Task: estimate the r2SCAN+rVV10 with HSE06 band edges result for a sulfur vacancy defect (Vac_S) in 2H-molybdenum disulfide (P63/mmc, No. 194) (at the defect's most favorable μ limit) (remark: The perfect crystal gains by a distortion that a defect or a carrier set off in another calculation, so it is probably unstable at 0 K, and these numbers are for the undistorted form).
Answer: formation energy with Fermi level at valence band top (charge 0) 1.53 eV, formation energy with Fermi level at valence band top (charge -1) 2.49 eV and formation energy with Fermi level at valence band top (charge -2) 4.14 eV

Task: estimate the r2SCAN with HSE06 band edges result for a vanadium antisite on the magnesium site in VMg2N3 (Cmc21, No. 36) (remark: further charges may be stable).
Answer: transition level above valence band (+3/+2) 1.16 eV, transition level below conduction band (+3/+2) 1.90 eV, transition level above valence band (+2/+1) 1.63 eV and transition level below conduction band (+2/+1) 1.42 eV

Q: What does HSE give for ordered Sr0.5Ca0.5Te (10-17) (R-3m, No. 166) (a half layer of Sr termination above Te, from the bulk band edges)?
A: The ionization potential is 4.51 eV.

Q: What does r2SCAN+rVV10 give for La6SiSe2S3 (001) (C2/m, No. 12) (La termination above S)?
A: The work function is 2.68 eV.

Q: What does r2SCAN+rVV10 give for AuLaSb2 (001) (P4/nmm, No. 129) (La termination above Sb)?
A: The work function is 3.68 eV.

Task: estimate the r²SCAN result for ordered ScTe0.5S0.5 (R3m, No. 160).
Answer: nearest neighbours (Sc–S) 2.56 Å and nearest neighbours (Sc–Te) 2.95 Å

Q: What does r²SCAN give for CdAg2GeS4 (103) (I-42m, No. 121) (S termination above Ge and, on the other side, Ag termination above S)?
A: The mean surface energy is 0.43 J/m² and the mean tensile surface stress averaged over directions is 0.2 N/m.

Q: What does r²SCAN give for a statistically disordered mixed crystal of RuSi1−xGex (x = 0.5) (P213, No. 198)?
A: The formation energy is -0.45 eV per atom.

Task: estimate the HSE result for a tungsten dopant on a vanadium site (W_V) in beta-silver metavanadate (Cm, No. 8) (2a site at (0.42, 0, 0.64)) (remark: further charges may be stable).
Answer: transition level above valence band (+1/0) 1.82 eV and transition level below conduction band (+1/0) 1.03 eV

Q: What does r²SCAN give for a pair made of an oxygen interstitial and a gallium dopant on an aluminum site (O_i–Ga_Al) in corundum (alumina) (remark: some electrons of Ga_Al–O_i(-4) may be the host's own; Ga_Al–O_i(-4) may not be converged)?
A: The metastable transition level above valence band (-3/-4) is 6.37 eV.

Q: What does r2SCAN with HSE06 band edges give for a lanthanum dopant on a calcium site (La_Ca) in ordered Ba0.5Ca0.5O (Pnma, No. 62) (at the defect's most favorable μ limit) (remark: further charges may be stable)?
A: The formation energy with Fermi level at valence band top (charge +1) is -3.24 eV.

Q: What does r²SCAN give for Au3PdLa2Ge4 (001) (P4mm, No. 99) (a half layer of La termination above Au)?
A: The work function is 2.33 eV.